Within DFT (PBE), In3Ga3Al2N8 (space group Cm, No. 8) (-3% equibiaxial strain in (100)) is found to have a lattice constant a of 22.81 Å, a lattice constant b of 3.220 Å, a lattice constant c of 5.593 Å, a density of 6.001 g/cm³, a mean distance to the nearest neighbour of 1.955 Å and a shortest distance from N to its first shell of neighbours of 1.863 Å. Within DFT (r2SCAN), NaV6Au2O12 (space group P-3, No. 147) is found to have a calculated gap between filled and empty bands at the mesh's k-points, which can be wider than the band gap (0 if under 0.1 eV) of 0.00 eV.